Simulation summary

titanium [P63/mmc, hexagonal], isolated [0001] nanowire with a diameter of 1.07 nm, made, 24 atoms in one repeat length by PBEsol on rescaled r2SCAN geometries (remark: functionals differ widely on its moments) → largest local magnetic moment on any atom 0.00 μB
Ta2N [P-3m1], free-standing 0.47 nm diameter [2-1-10] nanowire, 4 atoms per repeat, as Ta2N2 by PBEsol on rescaled r2SCAN geometries → largest local magnetic moment on any atom 0.20 μB, lowest site magnetic moment (largest moment taken as positive) -0.20 μB, summed site magnetic moments Σm_i per 4-atom cell 0.00 μB